Simulation summary

r2SCAN+rVV10 predicts that the short-circuited IrO2(100)/Pca2_1-Hf0.5Zr0.5O2(001)/IrO2(100) heterostructure with each electrode terminated by its O plane (8 cation planes thick, ordered alloy, rutile IrO2 strained to fit the film, abrupt single-domain model, polarization counted from cubic fluorite, with 1/2 N added for each outermost cation at its top interface, polarized toward the top interface, at the interface that the polarization points toward) (remark: not checked against measurements; the film reconstructed here) has a surface density of contacts between the film's Zr and the electrode's Ir of 7.6 per nm², a shortest contact distance between film Zr and electrode Ir atoms of 3.05 angstrom and a mean interfacial bond length between film Zr and electrode Ir of 3.45 angstrom.